DFT results

indium-doped wurtzite AlN (8.33% of cation sites), (0001) film at 0% biaxial strain, one quasi-random Al44In4N48 cell, single domain by r²SCAN+rVV10 → clamped-ion term e33^(0) -0.48 C/m2, relaxed-ion minus clamped-ion piezoelectric constant e33 1.92 C/m2, clamped-ion elastic stiffness C33 462 GPa